r2SCAN run on tetragonal PrPd₂As₂ (praseodymium palladium arsenide) [I4/mmm], (104) slab finished: γ_surf = 0.8 J m⁻²
r2SCAN run on tetragonal Ra₃GeO₅ (101) surface [I4/mcm] finished: γ_surf = 0.7 J m⁻²
r2SCAN run on monoclinic Ge₅Se₆ (100) surface [C2/m] finished: γ_surf = 0.2 J m⁻²
r2SCAN run on Ca2PbGe2 [P4/mbm], (201) surface finished: γ_surf = 0.6 J m⁻²